DFT results

With HSE06 on r2SCAN geometries, we obtain for an O atom (bonded to 3 Ga; 2.40 Å from the defect) (the lower in coupling of 2 such) at an O vacancy holding two H (charge 0; as two H on metals; the missing O was bonded to 4 Ga; nearest metals Ga at 1.8 Å, Ga at 2.1 Å, Ga at 2.2 Å, Ga at 2.3 Å and Ga at 3.2 Å) in amorphous Ga2O3 (remark: such values missed their lab check; a learned potential made the glass) a quadrupole coupling C_Q of ¹⁷O of -4.82 MHz.
Calculations on an O atom (bonded to 1 In, 2 Ga and 1 Zn at 1.89 to 2.31 Å) in InGaZnO4 in a low-density amorphous state at 5.24 g/cm³ (defect-free, melt-quenched sample 5) with r2SCAN (remark: such values missed their lab check; a learned potential made the glass) yield a quadrupole coupling C_Q of ¹⁷O of 2.71 MHz and a field-gradient asymmetry η of 0.13.
With r2SCAN, we obtain for an O atom (bonded to 4 In; 2.86 Å from the defect) at an O vacancy holding two H (charge +2; as one H on metal and a hydroxyl; the missing O was bonded to 2 In and 2 Ga; nearest metals Ga at 2.0 Å, In at 2.2 Å, Ga at 2.2 Å, In at 2.7 Å and Ga at 3.4 Å) in non-crystalline In-Ga oxide of metal composition In:Ga = 3:1 (remark: such values missed their lab check; a learned potential made the glass) a quadrupole coupling C_Q of ¹⁷O of -2.73 MHz and a field-gradient asymmetry η of 0.79.
Calculations on an O atom (neighbours Ga at 1.85 Å (which has 4 O), Ga at 1.98 Å (5 O), In at 2.13 Å (5 O); 3.13 Å from the defect) at an O vacancy (charge 0; the missing O was bonded to 4 In; nearest metals In at 1.9 Å, In at 2.1 Å, In at 2.2 Å, Ga at 3.3 Å and In at 3.6 Å) in non-crystalline In-Ga oxide of metal composition In:Ga = 1:2 with HSE06 on r2SCAN geometries (remark: such values missed their lab check; a learned potential made the glass) yield a quadrupole coupling C_Q of ¹⁷O of 3.67 MHz and a field-gradient asymmetry η of 0.19.
Calculations on an O atom (bonded to 2 Ga and 2 Zn; 2.64 Å from the defect) at an O vacancy holding one H (charge -1; as H on metal; the missing O was bonded to 1 In and 2 Ga; nearest metals Ga at 2.0 Å, In at 2.1 Å, Ga at 2.2 Å, Ga at 2.6 Å and Ga at 3.4 Å) in In-Ga-Zn oxide (amorphous, 2:3:1 metal atomic ratio) with HSE06 on r2SCAN geometries (remark: such values missed their lab check; a learned potential made the glass; it may ionize in a larger cell; metals trap two of the electrons, and in HSE06 such forms are almost never as stable as charge +1) yield a quadrupole coupling C_Q of ¹⁷O of -2.03 MHz.
Calculations on an O atom (bonded to 3 Ga; 2.75 Å from the defect) at an O vacancy holding two H (charge +2; as one H on metal and a hydroxyl; the missing O was bonded to 1 Ga and 3 Zn; nearest metals Ga at 1.7 Å, Zn at 2.1 Å, Zn at 2.2 Å, Zn at 2.7 Å and Ga at 3.0 Å) in amorphous In-Ga-Zn oxide (In:Ga:Zn = 1:3:2) with LAK on r2SCAN geometries (remark: such values missed their lab check; a learned potential made the glass; includes a lasting rearrangement of the glass) yield a quadrupole coupling C_Q of ¹⁷O of 4.90 MHz.
With r2SCAN with semicore states, we obtain for an O atom (bonded to 2 In and 1 Ga at 1.82 to 2.16 Å) in In-Ga-Zn oxide (amorphous, 3:1:2 metal atomic ratio) (defect-free, melt-quenched sample 1) (remark: such values missed their lab check; a learned potential made the glass) a quadrupole coupling C_Q of ¹⁷O of 4.33 MHz.
Calculations on an O atom (bonded to 3 In and 1 Zn; 3.65 Å from the defect) at an O vacancy (charge 0; the missing O was bonded to 1 In, 1 Ga and 2 Zn; nearest metals Ga at 1.6 Å, In at 1.7 Å, Zn at 2.4 Å, Zn at 2.5 Å and Zn at 3.5 Å) in In-Ga-Zn oxide (amorphous, 4:1:1 metal atomic ratio) with r2SCAN (remark: such values missed their lab check; a learned potential made the glass) yield a quadrupole coupling C_Q of ¹⁷O of 2.59 MHz and a field-gradient asymmetry η of 0.59.